Computed values

Compound; Symmetry; Case; Functional; Result; experimental value
GeSc2Se2Te2; I-4m2; -; LDA; "density 5.607 g/cm³; mean distance to the nearest neighbour 2.726 Å; lattice constant a 5.643 Å; lattice constant c 10.71 Å; mean distance from the Sc site to its 6 nearest neighbours 2.793 Å"; -
HgZnS2; P3m1; P3m1 order with 38% unlike pairs; PBEsol; "density 6.168 g/cm³; mean distance to the nearest neighbour 2.385 Å; lattice constant a 3.949 Å; lattice constant c 26.31 Å"; -
Hf3Ti3NiAl2; Amm2; -; PBEsol; "density 8.345 g/cm³; mean distance to the nearest neighbour 2.657 Å; lattice constant a 3.169 Å; lattice constant b 13.13 Å; lattice constant c 7.570 Å; mean distance from the Ni site to its 11 nearest neighbours 2.770 Å"; -
Y3NiAlS7; P6_3; collinear AFM, moments changing sign from one (0001) plane to the next; PBE; "density 3.924 g/cm³; mean distance to the nearest neighbour 2.432 Å"; -
Y2ScGaO6; R3; -; r²SCAN; "density 5.131 g/cm³; mean distance to the nearest neighbour 2.079 Å; lattice constant a 5.501 Å; lattice constant c 14.39 Å; mean distance from the Sc site to its 6 nearest neighbours 2.157 Å"; -
fluorite titania; Fm-3m; at a pressure of 7.5 GPa; PBEsol; "density 4.979 g/cm³; mean distance to the nearest neighbour 2.053 Å; shortest distance from Ti to another atom 2.053 Å"; TiO2 (rutile, P42/mnm) at ambient pressure: density = 4.24 g/cm³ (specific gravity)
C15 MgZn2; Fd-3m; biaxial ε∥ = -2%, (001) plane; r²SCAN; "density 5.505 g/cm³; mean distance to the nearest neighbour 2.668 Å; shortest distance from Zn to its first shell of neighbours 2.520 Å; longest distance from Zn to its first shell of neighbours 2.563 Å; strain normal to the (001) plane 1.324 %"; unstrained MgZn2 (η', distorted Ni2In (B8_2) type, P21/m): density = 4.34 g/cm³ (density from lattice constants, precipitate in Al-Zn-Mg alloy, electron diffraction)
MgZnTe2; P3m1; -; PBEsol; "density 4.677 g/cm³; mean distance to the nearest neighbour 2.672 Å; lattice constant a 4.400 Å; lattice constant c 7.303 Å; mean distance from the Mg site to its 4 nearest neighbours 2.757 Å"; -